Calculated properties

TASK gives Se replacing a dangling-bond N atom whose three back-bonds go to Ga, near the SiO2/GaN interface on the polar faces of GaN (1.1 Å inside GaN from interface 2, SiO2/GaN on the (000-1) N face) (remark: one site in one model; one charge is only metastable; the same calculation in HSE06 missed its lab check) a +1/0 trap level above the GaN valence band edge of -0.13 eV. DFT-r2SCAN gives an O atom (bonded to 4 In; 3.09 Å from the defect) at an O vacancy holding one H (charge +1; as H on metal; the missing O was bonded to 2 In and 2 Zn; nearest metals Zn at 1.7 Å, In at 2.0 Å, In at 2.6 Å, Zn at 2.8 Å and Zn at 3.0 Å) in amorphous In-Ga-Zn oxide (In:Ga:Zn = 5:1:6) (remark: not checked against measurements; a learned potential made the glass; without the cell's charged background, about 0.2 eV higher per unit of positive charge; with the core hole its sign may differ) an O 1s binding energy shift without final-state effects, relative to the O average in the defect-free film of -0.14 eV and an initial-state O 1s core-level binding energy shift relative to the same atom in the defect-free structure of 0.07 eV. rev-vdW-DF2 gives the band of the Si-O stretch of OH bonded to Si (mixed with the bend of OH bonded to Si; motion of the slab's own bonds; the lower in wavenumber of 2 such; one mode per cell) at the reacting site after the step O-SiMe3* + AlMe3 → O-AlMe2* + SiMe4 (earlier: SiMe3(NMe2) binds at O-H and loses NMe2 as HNMe2) on alpha-cristobalite SiO2 (101) surface carrying 4.9 × 10¹⁴ single silanols/cm² (computational cell 1.6 nm² in area) (remark: not checked against measurements; the product may have lower forms) an IIR per cell (E ⊥ surface) of 0.8 km/mol. PBEsol on r2SCAN geometries predicts that Ir_B in HfB2 (space group P6/mmm) (chemical-potential range limited by precipitation of the pure elements or by vacancies forming spontaneously, without other compounds as competing phases) (remark: not checked against measurements; may not be converged with the cell's size) has a solution energy of Ir under Hf-rich conditions, relative to bulk Ir of 3.45 eV and a solution energy of Ir under B-rich conditions, relative to bulk Ir of 5.07 eV. r2SCAN with HSE06 band edges gives Ca_Ti in tetragonal perovskite PbTiO3 (remark: a further charge may be stable) a most positive stable charge state of 0.00 e and a minimum stable charge state of -2 e. HSE06 on r2SCAN geometries gives an In atom (bonded to 5 O; 2.66 Å from the defect) at interstitial H (charge +1; as a hydroxyl; nearest metals In at 2.6 Å, In at 2.6 Å, In at 2.6 Å, In at 2.7 Å and In at 2.8 Å) in In2O3 in the amorphous state (remark: such values missed their lab check, which had only other elements; a learned potential made the glass; the sign means little, as η is near 1) a ¹¹⁵In nuclear quadrupole coupling constant (C_Q) of 233 MHz. r2SCAN+rVV10 with spin–orbit coupling predicts that Ni_W–H_ad defect pair in a free-standing trigonal-prismatic (2H) WSe2 monolayer (remark: such values missed their lab check) has a (2−/−) defect level above the top of the valence band of 1.94 eV, a (2−/−) defect level below the bottom of the conduction band of -0.53 eV and a position of the -1/-2 defect transition level relative to E_vac of -3.15 eV. DFT-HSE06 gives the Mg_Hf–Vac_O complex in baddeleyite-type HfO2 (O site with Hf coordination number 3 and average bond distance 2.08 Å, supercell moment 0 μB for charge 0, 1 μB for charge -1, metastable atomic arrangement for charge 0) (remark: the host also self-traps holes; such values missed their lab check) a full width at half maximum of the emission band at 0 K for hole capture at charge -1 of 0.52 eV. DFT-PBEsol gives polar orthorhombic (Pca21) Hf0.5Zr0.5O2 with Pr on 12.5% of the cation sites and compensating vacancies on 3.12% of the O sites (stress-free, one quasi-random Hf14Zr14Pr4O62 cell) a direction-averaged clamped-strain static permittivity of 26.3, a static dielectric constant for E ∥ a (long axis), clamped cell of 22.6, a static dielectric tensor component ε22 at constant strain of 27.0 and a static dielectric tensor component ε33 at fixed strain, with 3 along the polar axis c of 29.3. r2SCAN ΔSCF on r2SCAN+rVV10 geometries gives a Si atom (in H8NSi3; bonded to 2 H and N, and to O of the surface; Si-N 1.80 Å, Si-surface O 1.60 Å) of reacted trisilylamine (split into H8NSi3 (on O and Zn) and H (on Zn)) on hydroxylated wurtzite ZnO(0001) (5.6 bridging OH/nm²) (at a coverage of 0.92/nm²) (remark: its lab check passed, but had no case like this; the slab has an unscreened polarization field; the slab's own field lowers the top's lines by roughly 0.2 eV against the substrate's; other products may be lower) a Si 2p3/2 core-level binding energy (CLBE, from the surface's pre-adsorption vacuum level, aligned to one measured peak) of 104.46 eV. RPBE gives Zn at the Σ5 (310)[001] symmetric tilt grain boundary in bcc W (one solute atom per 0.79 nm²) (remark: the same calculation in r2SCAN missed its lab check) a solute segregation energy to the lowest-energy site from a substitutional site in bulk W (negative if bound) of -0.52 eV. ωB97X-V predicts that the complex of WH2(O)F2 with AlH2F formed when WH(O)F3 and AlH3 exchange ligands in the gas phase (total electron spin 0) has a sum of Hirshfeld atomic charges Σq over the fragment from reactant 1 of -0.35 e. r2SCAN+rVV10 predicts that the ligand transfer Cl* + Hdmae → dmae* + HCl (dmae = 2-dimethylaminoethoxide), which hands dmae to a top Cu atom (originally bonded to 3 Cl) on CuCl (110) surface (periodic surface cell, 1.60 nm² in area) (remark: the saddle may be that of another motion; the whole slab distorted, so it may not be the real surface) has a Bader charge of the reacting Cl at the TS of -0.30 e, a Bader charge of the reacting H at the TS of 0.35 e, a Bader charge of the reacting O at the TS of -1.17 e and a Bader charge of the reacting N at the TS of -1.03 e. HISS predicts that an O vacancy near the interface of amorphous Y2O3 on amorphous SiO2 (5.6 Å into the amorphous SiO2 from interface 1, at a site bonded to 2 Si) (remark: one site in one model; shallow levels aren't counted; includes a wider rearrangement of the stack) has a lowest-formation-energy charge state with the Fermi level at the valence band edge of amorphous Y2O3 of 2 e and a stable charge state at the CBM of amorphous Y2O3 of 0.00 e. harmonic transition-state theory on RPBE//rev-vdW-DF2 predicts that the decomposition step of surface-bound cyclic CH2CH2CH2CH2CH2CH2 to cyclic CH2CH2CH2CH2CH2CH plus adsorbed H on Si/Ti-terminated Ti5Si3(0001) (remark: the program warned about an electronic state; the reactant is unbound in this method, so this means little) has a decadic logarithm of the forward rate coefficient in s⁻¹ at 200 °C of 4.5, a decadic logarithm of the forward rate coefficient in s⁻¹ at 300 °C of 5.8 and a decadic logarithm of the forward rate coefficient in s⁻¹ at 400 °C of 6.7. optB88-vdW//rev-vdW-DF2 predicts that Al–F bond scission on Al-terminated NiAl(100) (*Al(N(CH3)2)F2 → *Al(N(CH3)2)F + *F) (remark: this method puts whole depositions too far uphill) has a ΔE_rxn (species adsorbed separately) of 0.09 eV. DFT-PBEsol predicts that the band of the O-H stretch of weakly hydrogen-bonded OH bonded to Si (mixed with the O-H stretch of OH bonded to Si; one mode per cell) at the reacting site after the step O-H* + SiMe3(NMe2) → O-SiMe3* + HNMe2 on Si(111), with one OH on each top Si atom (1.2 nm² cell) (remark: an idealized termination; the product may have lower forms) has a harmonic normal-mode frequency of 3626 cm⁻¹. rev-vdW-DF2 gives an ordered monolayer of the phosphonic acid C18H39O3P (R-PO(OH)2 → RPO3H* + ½ H2, R = octadecyl) on adsorbate-free Pd(111) surface (areal density 3.81 nm⁻², 1-molecule supercell) (remark: not checked against measurements; r2SCAN+rVV10's magnetism here may be an artefact) a ΔE_rxn per molecule (vs uncoated surface + gas, negative if favourable) of -2.49 eV, an areal reaction energy ΔE/A (uncoated surface and gas as reference, ΔE < 0 favorable) of -9.5 eV/nm² and a bare-surface work function Φ0 of 5.59 eV. r2SCAN+rVV10 predicts that the ligand transfer F* + Zn(C2H5)2 → C2H5* + ZnF(C2H5), which hands C2H5 to a top Al atom (originally bonded to 5 F) on α-AlF3(01-12), five-coordinated site (periodic surface cell, 1.92 nm² in area) (remark: the product has a lower form) has a ΔE_ZPE for the reaction, from isolated reactants to isolated products of 0.01 eV. HISS predicts that O_i in monoclinic ZrO2 (space group P2_1/c) (total magnetic moment 0 μB for q = +2 and 1 μB for q = +1) (remark: a lower electronic state was found; one charge is never the lowest (negative U); such values missed their lab check) has an Eem for electron capture at q = +2 (vertical, if radiative) of 0.20 eV. HSE06 on r2SCAN geometries predicts that AlSb (F-43m) with S replacing 3.12% of the Sb atoms (5.4×10²⁰ cm⁻³) (without spin-orbit coupling, r2SCAN+rVV10 cell size and shape kept as before doping, periodically spaced neutral dopants) (remark: not checked against measurements; its carriers are neither clearly free nor bound) has a doping-induced valence band edge shift (aligned at the host cores) of -0.053 eV, a valence-band-edge spectral weight after doping of 95 % and a S character at the top of the valence band of 0.6 %. PBE0-D3(BJ)/SMD//B3LYP-D4 gives the aqueous WO2(OH)-OWO2OH + F⁻ reaction (W–O cleavage, WO3 cluster model) (with 1 additional explicit H₂O, etchant 1 mol/L, path beginning with the incoming ligand binding to the metal) (remark: this method missed its lab check; includes the metal's uptake of water; the metal may hold too few waters; with so few waters the separated reactants lie too high, so the etchant seems too reactive; forms with a further bridge, which can be much lower, were left out) a reactant-complex free energy at 25 °C, referenced to the free reactants of -64.1 kJ mol⁻¹, a G(TS1) − G(separated reactants) for W–F bond formation with H transfer at 25 °C of -52.1 kJ mol⁻¹, a G_rel of the intermediate after coordination of a new non-water ligand to the metal and before bond cleavage (25 °C, reference: separated reactants) of -91.8 kJ mol⁻¹ and a free energy of the product complex with respect to the isolated reactants at 25 °C of -62.9 kJ mol⁻¹. HSE06 on r2SCAN geometries gives an In atom (bonded to 6 O; to 5 O without the defect; 3.50 Å from the defect) at interstitial H (charge -1; as a hydroxyl; nearest metals Zn at 2.4 Å, Zn at 2.6 Å, Zn at 2.7 Å, Zn at 2.9 Å and Zn at 3.0 Å) in amorphous InZnO_x (In/Zn = 1/5) (remark: such values missed their lab check, which had only other elements; a learned potential made the glass; it may ionize in a larger cell; metals trap two of the electrons, and in HSE06 such forms are almost never as stable as charge +1; the sign means little, as η is near 1) a ¹¹⁵In nuclear quadrupole coupling constant (C_Q) of 206 MHz. r2SCAN+rVV10 on rev-vdW-DF2 geometries gives an ordered monolayer of the alcohol C10H5F17O (R-OH → RO* + H*, R = 1H,1H,2H,2H-perfluorodecyl, H* on a surface anion) on clean AlN(10-10) surface (areal density 2.16 nm⁻², 1-molecule supercell) (remark: this kind of calculation missed its lab check; such changes were mostly too negative) a work function change upon coating (vacuum level shift, no band bending) of -0.36 eV. rev-vdW-DF2 predicts that an ordered monolayer of the amine C18H39N (R-NH2 → RNH2*, R = octadecyl) on adsorbate-free Re(0001) surface (remark: this kind of calculation missed its lab check) has a surface coverage that minimizes the energy per molecule (out of 3.81, 4.36 and 5.08) of 3.81 molecules/nm². RPBE + harmonic transition-state theory on rescaled rev-vdW-DF2 geometries and vibrations gives F diffusion into the Al-terminated RuAl(100) surface (most weakly bound F adatom at a coverage of 9.8 atoms/nm² (7 per cell), the rest remaining adsorbed, from its most stable surface site to its most stable subsurface site within 2.15 Å of the surface) (remark: not checked against measurements; rough, as the saddle is mainly a motion of other atoms; the saddle leads to a state with another adatom moved) a decimal logarithm of the rate constant k in reciprocal seconds at 200 °C of -15.9, a decimal logarithm of the rate constant k in reciprocal seconds at 300 °C of -10.9 and a decimal logarithm of the rate constant k in reciprocal seconds at 400 °C of -7.4. ωB97M-V//ωB97X-D3(BJ) gives the pre-reaction complex of the gas-phase ligand exchange TiH2Br2 + BH3 → TiH3Br + BH2Br (total electron spin 0) (remark: not checked against measurements) a H − H(separated reactants) at 298 K of -213.2 kJ mol⁻¹. RPBE//r2SCAN+rVV10 predicts that the reaction GaCl3(CO)* + 3 H* (on O) → Ga vacancy holding 3 H + GaCl3(CO)(g) at a top Ga atom (originally bonded to 3 O) on bare β-Ga2O3(010) (1.37 nm² cell) (remark: not checked against measurements; a state may be metastable; the surface is metastable, as it has a lower form) has an E_des of the etch product of 1.10 eV. r2SCAN+rVV10 gives Fe_6 on O-terminated TiN(111), O filling every site of the next N layer (most stable configuration found, no reaction with the surface) (remark: this method missed its lab check; an idealized termination) a per-atom dissociation energy of the supported cluster into isolated adatoms of 0.36 eV, a per-atom energy with the bulk metal as zero of 1.61 eV, an average binding energy per atom of the supported cluster, free-atom reference (positive = bound) of 3.28 eV and a splitting energy into 4-atom + 2-atom adsorbed clusters of 1.89 eV. HSE06 on r2SCAN geometries gives an O atom (bonded to 2 In and 1 Ga at 1.89 to 2.16 Å) in amorphous InGaZnO_x (In/Ga/Zn molar ratio 1/4/1) (sample 4, generated by quenching, no defect introduced) (remark: such values missed their lab check; a learned potential made the glass) a ¹⁷O quadrupole coupling C_Q (eQV_zz/h) of 5.36 MHz. r2SCAN+rVV10 predicts that the reaction Zn(C2H5)2(g) → ZnC2H5* + C2H5* (dissociative adsorption; ZnC2H5 goes to the As atom and C2H5 to the Ga atom) at two bonded surface atoms (bare Ga and bare As) on clean GaAs (110) facet (slab model with a 1.35 nm² lateral cell) (remark: not checked against measurements) has an adsorption energy prior to reaction, negative for binding of -1.00 eV and an energy of the product relative to the separated reactants of -1.58 eV. PW6B95-D3(BJ)//ωB97X-D3(BJ) predicts that the gas-phase protolysis WH2Cp2 + CH3SH → WH(CH3S)Cp2 + H2 (remark: the same calculation in ωB97M-V missed its lab check on transition metals' reaction enthalpies) has an enthalpy of reaction at 298 K of -34.3 kJ mol⁻¹.